| formula | space group | system | functional | remark | result |
|---|---|---|---|---|---|
| diamond-cubic germanium | Fd3̄m | vanadium in an interstitial position, at the measured lattice, charge +1, spin 2, about Td symmetry, nucleus: Ge with 4 Ge at 2.43 to 2.51 Å and 1 V at 2.57 Å, 2.57 Å from the atom with the most spin, mean of 4 alike | hybrid DFT (HSE06) | a mean over unlike nuclei or directions; the isotropic part lacks core polarization | ⁷³Ge A-tensor principal component with the smallest absolute value 4.36 MHz; ⁷³Ge principal hyperfine coupling constant of intermediate magnitude 4.36 MHz; ⁷³Ge principal hyperfine coupling constant (largest in magnitude) 4.93 MHz |
| amorphous indium-gallium oxide (1:1 In:Ga) | - | O atom (bonded to 2 In and 1 Ga; 2.86 Å from the defect) at an O vacancy (charge +2; the missing O was bonded to 2 In and 1 Ga; nearest metals In at 2.1 Å, In at 2.7 Å, Ga at 3.0 Å, Ga at 3.0 Å and Ga at 3.2 Å) | HSE06 on r2SCAN geometries | such values missed their lab check; a learned potential made the glass; includes a lasting rearrangement of the glass | ¹⁷O C_Q 6.09 MHz |
| pristine Pd(111) | - | C atom (bonded to H, N and C, and to Pd of the surface; one of 2 alike) of intact adsorbed pyridine, at a coverage of 0.95/nm² | r2SCAN+rVV10 | - | d(C–H) 1.09 Å; d(C–N) 1.38 Å; internuclear distance of the carbon-carbon bond 1.42 Å; C–Pd bond length to the surface 2.21 Å; vertical position with respect to the top non-H surface atom prior to adsorption 2.1 Å |
| one Hf atom on free-standing monolayer 1H-MoSe2 with a vacancy of one Mo and all its six Se neighbours | - | at its deepest site | r2SCAN+rVV10 | - | distance from the sheet's mid-plane 0.00 Å; Hf Bader charge 1.73 e; Hf magnetic moment (Hirshfeld) 0.01 μB; total spin moment M_tot 2 μB; minimum Hf–Se separation 2.61 Å; minimum Hf–Mo separation 2.94 Å |